Computed values

Within PBEsol, a (010) slab of PrIrGe in Pnma (film thickness 4.4 Å) is found to have a vacuum work function of 3.38 eV.

A (010) slab of CN in Pnnm (film thickness 15.8 Å) was studied in r²SCAN, where its mean NN distance equals 1.415 Å, its film thickness measured between the outermost atomic centers equals 14.02 Å and its minimum interatomic distance equals 1.376 Å.

Within r²SCAN, a (100) slab of SrMg₂PtIn in I4mm (film thickness 13.1 Å) is found to have a mean NN distance of 2.782 Å, a film thickness measured between the outermost atomic centers of 11.50 Å and a minimum interatomic distance of 2.594 Å.

Within r²SCAN, Fe substituting for Al in Pt2CuAl in P4/mmm (1 in 8) is found to have a substitution energy E_sub of 1.87 eV.